{"formula": "MnNi2Pd6", "sg": "C2/m, monoclinic", "xc": "r²SCAN", "bulk modulus B [GPa]": 167}
{"formula": "Sr2CaInN", "sg": "P4/mmm, tetragonal", "xc": "r2SCAN+rVV10", "bulk modulus B [GPa]": 46}
{"formula": "MgHfF6", "sg": "Fm-3m, cubic", "xc": "r²SCAN", "bulk modulus B [GPa]": 83}
{"formula": "Pt3P2S8", "sg": "P-3m1, trigonal", "xc": "r2SCAN+rVV10", "bulk modulus B [GPa]": 18}
{"formula": "MgSO4·5H2O", "sg": "P-1, triclinic", "xc": "r2SCAN+rVV10", "bulk modulus B [GPa]": 41}
{"formula": "linnaeite (Co3S4)", "xc": "r²SCAN", "bulk modulus B [GPa]": 107}
{"formula": "Ni3S2", "sg": "R32, rhombohedral", "xc": "r²SCAN", "bulk modulus B [GPa]": 139}
{"formula": "Zr2CSe", "sg": "R3m, rhombohedral", "xc": "r²SCAN", "bulk modulus B [GPa]": 160}
{"formula": "MgIr2Al", "sg": "P4/mmm, tetragonal", "xc": "r²SCAN", "bulk modulus B [GPa]": 207}
{"formula": "Zr8In", "sg": "I4/mmm, tetragonal", "xc": "r²SCAN", "bulk modulus B [GPa]": 94}
{"formula": "BaLaInO4", "sg": "Pca21, orthorhombic", "xc": "r²SCAN", "bulk modulus B [GPa]": 110}
{"formula": "Na2Ga2GeS6", "sg": "Fdd2, orthorhombic", "xc": "r²SCAN", "bulk modulus B [GPa]": 29}